{"formula": "trigonal MgCd2S2Te", "sg": "P3m1", "case": "+4.5% biaxial strain parallel to (0001), zero out-of-plane strain", "xc": "DSH", "calculated Eg (direct) [eV]": 1.574}
{"formula": "LaYV2O8", "sg": "I-4", "case": "-3% biaxial strain in the (100) plane", "xc": "HSE06", "calculated Eg (direct) [eV]": 4.411}
{"formula": "monoclinic BeMg3Te4", "sg": "Cm", "case": "ε_[010] = -1%, uniaxial", "xc": "r²SCAN", "calculated Eg (direct) [eV]": 2.849}
{"formula": "bcc SF6", "sg": "Im-3m", "xc": "HSE06+D3", "calculated Eg (direct) [eV]": 9.320}